formula & symmetry & case & method & avg. 1NN radial relaxation around the defect (+ outward, − inward) [Å] & maximum atomic displacement in the host lattice [Å] \\
\hline
monoclinic BiSbAs$_2$ & Pm & neutral Sb on the Bi site, calculated in a cell of 32 atoms & r²SCAN & -0.041 & 0.074 \\
tetragonal Ca$_2$CuZn$_4$Ge$_3$ & P-4m2 & neutral missing Ge atom (4-fold site), calculated in a cell of 30 atoms & r²SCAN & -0.624 & 2.291 \\
trigonal SrMg$_5$Bi$_4$ & P-3m1 & neutral Mg on the Sr site, calculated in a cell of 40 atoms & r²SCAN & -0.127 & 0.128 \\
monoclinic SrClBr & Pm & neutral missing Sr atom (next to 4 Br and 3 Cl), calculated in a cell of 24 atoms & r²SCAN & -0.170 & 2.341 \\
tetragonal NbMoCr$_2$N$_2$ & P4mm & neutral missing N atom (next to 1 Cr, 4 Mo and 1 Nb), calculated in a cell of 24 atoms & r²SCAN & -0.134 & 0.196 \\
orthorhombic K$_3$Ta$_2$NbO$_9$ & Cmmm & neutral missing Ta atom, calculated in a cell of 30 atoms & r²SCAN & 0.104 & 0.194 \\
hexagonal MgNi & P6$_3$/mmc & neutral missing Ni atom, calculated in a cell of 36 atoms & r²SCAN & 0.009 & 0.215 \\
tetragonal Zr$_2$Ta$_3$C$_5$ & I4/mmm & neutral missing C atom (next to 6 Ta), calculated in a cell of 50 atoms & r²SCAN & 0.123 & 0.157 \\
orthorhombic YZr$_5$Zn$_6$ & Immm & neutral Zn on the Zr site (site 2 of 3), calculated in a cell of 24 atoms & r²SCAN & -0.147 & 0.180 \\
cubic TaNi$_3$ & Pm-3n & neutral missing Ni atom, calculated in a cell of 32 atoms & r²SCAN & -0.018 & 0.124 \\
tetragonal MnFeNi$_{14}$ & P4/mmm & neutral missing Ni atom (site 5 of 5), calculated in a cell of 32 atoms & PBEsol & -0.026 & 0.089 \\
triclinic In$_5$Ga$_2$AsSb$_6$ & P1 & neutral In on the Ga site (next to 2 As and 2 Sb), calculated in a cell of 28 atoms & r²SCAN & 0.128 & 0.131 \\